DFT results

BaO5PdSr2 in Immm / DFT-PBEsol / formation energy from the elements: -2.15 eV atom⁻¹
CaInZn3 in I4mm / MACE-MPA-0 (machine-learned potential) / second-order elastic constant C44: 21.76 GPa / Poisson's ratio (Voigt–Reuss–Hill average): 0.343 / longitudinal acoustic velocity (polycrystalline average): 3.447 km/s / polycrystalline transverse sound velocity: 1.687 km/s / Θ_D (elastic): 203.2 K
CaCl6Ti in R-3 / DFT-PBEsol / bulk modulus K: 19 GPa
As2La8S3Sb3 in C2/m, -0.5% uniaxial strain parallel to [001] / DFT-r2SCAN / unit cell dimension a: 15.23 Å / b lattice parameter: 8.855 Å / lattice parameter c: 8.775 Å / ρ: 5.894 g/cc / ⟨d_NN⟩: 3.089 Å / shortest La–neighbor distance in the first coordination shell: 3.043 Å
ordered CdBe2Se1.5Te1.5 in P3m1 / DFT (LDA) / orientationally averaged effective hole mass (harmonic average): 0.324 mₑ
As3In5S3 in Pmm2 / DFT-PBEsol / calculated direct gap E_g,dir: 0.218 eV
D019 GaMn3 in P6_3/mmc / DFT-HSE06 / N(E) within ~0.2 eV of E_F: 0.492 states/eV per atom / spin polarisation of the electronic states near the Fermi level: -46.72 % / largest single-site spin moment (m_max): 4.305 μ_B [measured: ordered moment = 2.4 μB (D0_19, for Mn)]
Zr2Ti2C3 in C2/m / DFT-r2SCAN / shortest Zr–neighbor distance in the first coordination shell: 2.293 Å / maximum first-shell Zr–neighbour separation r_max: 2.382 Å
ordered CuSbSe0.75S0.25Te in Pm, -1% (001) biaxial strain / r²SCAN+D3(BJ) / maximum first-shell Te–neighbour separation r_max: 2.620 Å / out-of-plane strain ε_⊥ for the (001) orientation: 0.862 %
MnSe4TeZn4 in I-4 / DFT-r2SCAN / second-order elastic constant C33: 80.14 GPa / second-order elastic constant C44: 34.35 GPa / largest single-site spin moment (m_max): 4.444 μ_B / Poisson's ratio (Voigt–Reuss–Hill average): 0.314 / longitudinal acoustic velocity (polycrystalline average): 4.229 km/s / polycrystalline transverse sound velocity: 2.201 km/s
NbW3S7Se in P3m1 / DFT-r2SCAN / N(E) within ~0.4 eV of E_F: 0.202 states/eV per atom
beta-oxygen in R-3m / HSEsol / calculated band gap: 4.19 eV